formula	symmetry	case	functional	remark	result
Ba3Gd4O9	R32	(10-11) surface plane, top layer O, then BaO, from the bulk band edges	r2SCAN meta-GGA	-	EA 0.91 eV
zinc-blende GaAs	F-43m	Si on As's site next to a vacancy of Ga	HSE06 hybrid DFT	Si_As–v_Ga(0) can rearrange into a lower defect; Si_As–v_Ga can rearrange into a lower defect	(0/−2) thermodynamic transition level above the valence band edge 0.55 eV; (0/−2) thermodynamic transition level below the conduction band edge 0.80 eV
ZnGa1.5Al0.5O4	Fd-3m	random substitutional alloy	r2SCAN meta-GGA	-	mixing energy 4.2 meV per atom; symmetric Margules parameter W 0.079 eV per shared site; volumetric mass density 5.82 g/cm³; departure of the cell volume from Vegard's law (positive if larger) 0.0 %
Zn2Ge2As3P	C2	Sb_Ge center	r2SCAN with HSE06 band edges	-	(+1/0) thermodynamic transition level above the valence band edge 1.13 eV; (+1/0) thermodynamic transition level below the conduction band edge 0.22 eV
breyite (CaSiO3)	-	V_Ca center, on the 2i (0.41, 0.77, 0.35) site	HSE06 hybrid DFT	-	full width at half maximum of the emission band at room temperature for electron capture at charge -1 0.86 eV
Ag2SnTe2Se	Cmc21	F_Te center, at the allowed chemical potentials that minimize its formation energy	r2SCAN+rVV10 with HSE06 band edges	further charges may be stable	midgap formation energy 1.24 eV
m-GaTe	-	(20-1) surface plane, top layer Te, then Te and Te, from the bulk band edges	r2SCAN+rVV10	-	EA 3.62 eV
Zr0.519Hf0.481Se2	P-3m1	random substitutional alloy	r2SCAN+rVV10	-	formation enthalpy -1.56 eV per atom
CeMgGa	P-62m	(0001) surface plane, top layer Mg3Ga2, then Ce3Ga	r2SCAN meta-GGA	-	work function Φ 3.73 eV
B1 SrS	-	Na_Sr center, at the allowed chemical potentials that minimize its formation energy	r2SCAN+rVV10 with HSE06 band edges	further charges may be stable	charge-state +1 formation energy (EF at the VB maximum) 1.41 eV; charge-state 0 formation energy (EF at the VB maximum) 1.17 eV; charge-state -1 formation energy (EF at the VB maximum) 1.69 eV
LaAgO2	P63/mmc	(10-10) surface, ending in AgO2 over 2 La	r2SCAN meta-GGA	-	occupied surface-state level above the bulk VBM 0.40 eV; direction-averaged surface stress (tensile positive) 0.0 N/m
CuZnF4	C2/c	(101) surface, ending in 2 F over CuZn	r2SCAN meta-GGA	-	surface formation energy 0.59 J m⁻²
alpha-Sr3(PO4)2	R-3m	Li on Sr's site, site 6c at 0 0 0.21	r2SCAN with HSE06 band edges	further charges may be stable	(0/−1) thermodynamic transition level above the valence band edge 1.38 eV; (0/−1) thermodynamic transition level below the conduction band edge 6.06 eV
Mg2HfO4	C2/m	V_O center, on the 4i (0.16, 0, 0.32) site	DD-RSH-CAM	further charges may be stable	(+2/+1) thermodynamic transition level above the valence band edge 4.44 eV; (+2/+1) thermodynamic transition level below the conduction band edge 2.99 eV; (+1/0) thermodynamic transition level above the valence band edge 5.24 eV; (+1/0) thermodynamic transition level below the conduction band edge 2.19 eV
AgCuCdSiSe4	I-4	(103) surface plane, top layer Se, then Si, from the bulk band edges	r2SCAN meta-GGA	-	EA 4.68 eV
SrAu2Ge2	I4/mmm	(103) surface plane, top layer Au, then Ge	r2SCAN meta-GGA	-	surface formation energy 0.61 J m⁻²
weberite-type La3TaO7	-	(110) surface plane, top layer a half-occupied layer of O, then 2 O and La, from the bulk band edges	HSE06 hybrid DFT	-	EA 1.29 eV
MgGeO3	Pbca	Sb on Ge's site, site 8c at 0.04 0.73 0.65	HSE06 hybrid DFT	-	(+1/0) thermodynamic transition level above the valence band edge 3.53 eV; (+1/0) thermodynamic transition level below the conduction band edge 1.46 eV; (0/−1) thermodynamic transition level above the valence band edge 3.86 eV; (0/−1) thermodynamic transition level below the conduction band edge 1.14 eV
KDyS2	R-3m	N_S center	r2SCAN+rVV10 with HSE06 band edges	-	0–0 transition energy for electron capture starting from charge state 0 2.41 eV; reorganization energy for electron capture by the q = 0 defect 0.82 eV; average phonon energy ⟨ħω⟩ for electron trapping at a defect of charge 0 25 meV; lower bound on the Huang–Rhys factor S for electron capture in charge state 0 33.5; classical electron capture barrier for charge state 0 0.77 eV; emission peak energy for radiative electron capture in charge state 0 1.59 eV
Mn7ZnN2	P4/mmm	(101) surface, ending in half a plane of MnZn over Mn2N	r2SCAN meta-GGA	-	work function Φ 4.09 eV
Co3Ga4	R-3m	(10-11) surface plane, top layer Ga, then Co, Ga, Co, Ga and Co	r2SCAN meta-GGA	-	work function Φ 4.21 eV
RbLaW2O8	C2/m	Zr on La's site	HSE06 hybrid DFT	further charges may be stable	(+1/−1) thermodynamic transition level above the valence band edge 4.41 eV; (+1/−1) thermodynamic transition level below the conduction band edge 0.79 eV; (−1/−3) thermodynamic transition level above the valence band edge 4.50 eV; (−1/−3) thermodynamic transition level below the conduction band edge 0.70 eV
AlVO4	I-4	Vac_O center	DD-RSH-CAM	further charges may be stable	(+2/+1) thermodynamic transition level above the valence band edge 0.87 eV; (+2/+1) thermodynamic transition level below the conduction band edge 7.46 eV; (+1/0) thermodynamic transition level above the valence band edge 5.96 eV; (+1/0) thermodynamic transition level below the conduction band edge 2.37 eV; (0/−1) thermodynamic transition level above the valence band edge 6.13 eV; (0/−1) thermodynamic transition level below the conduction band edge 2.20 eV
ordered Hf0.5Zr0.5O2	Pc	Ti_Hf-Al_Zr associate, ordered alloy structure	r2SCAN meta-GGA	the host may rearrange around Al_Zr–Ti_Hf(+2); the host may rearrange around Al_Zr(+1)	pairing energy (Al_Zr^+1 + Ti_Hf^+1 ⇌ (Al_Zr-Ti_Hf)^+2, > 0 is attractive) 0.09 eV
rhombohedral BiI3	R-3	Se on I's site	r2SCAN+rVV10 with HSE06 band edges	-	0–0 transition energy for electron capture starting from charge state 0 2.06 eV; reorganization energy for electron capture by the q = 0 defect 0.59 eV; average phonon energy ⟨ħω⟩ for electron trapping at a defect of charge 0 14 meV; lower bound on the Huang–Rhys factor S for electron capture in charge state 0 40.8; classical electron capture barrier for charge state 0 0.92 eV; emission peak energy for radiative electron capture in charge state 0 1.48 eV
Y3In5S12	P21/m	(001) surface plane, top layer S, then InS	r2SCAN meta-GGA	-	surface formation energy 0.49 J m⁻²
CaCu4In	F-43m	(110) surface plane, top layer a half-occupied layer of Cu, then CaCu2In	r2SCAN meta-GGA	-	direction-averaged surface stress (tensile positive) 0.7 N/m
InF2	C2/c	(100) surface plane, top layer a half-occupied layer of In, then F, from the bulk band edges	HSE06 hybrid DFT	-	ionization potential (IP) 5.19 eV
huntite-type HoAl3(BO3)4	-	(10-11) surface plane, top layer O, then O and B, from the bulk band edges	HSE06 hybrid DFT	4f levels left out	EA 1.17 eV
SrNb5Se8	C2/m	-	r2SCAN meta-GGA	-	net spin moment 0.00 Bohr magnetons per atom
CaBi6V4O20	P-1	Pm on Ca's site	HSE06 hybrid DFT	further charges may be stable; 4f levels left out	(+1/0) thermodynamic transition level above the valence band edge 3.01 eV; (+1/0) thermodynamic transition level below the conduction band edge 0.97 eV
Bi2MgO4	C2/m	Al_Mg center, at the allowed chemical potentials that minimize its formation energy	r2SCAN with HSE06 band edges	further charges may be stable	midgap formation energy 0.11 eV